Computed values

pristine monoclinic HfO2(001), Cl atom (bonded to Zr, and to 2 Hf of the surface) of intact adsorbed ZrCl4, adsorbate coverage of 0.95 per nm² by HSE06 ΔSCF on r²SCAN+rVV10 geometries (remark: not checked against measurements; the surface is metastable, as it has a lower form; partly dissociated, with a bond stretched by over 18%; a bond of the surface opens) => Cl 2p3/2 binding energy shift relative to Cl bonded to Zr in gas-phase ZrCl4 -0.97 eV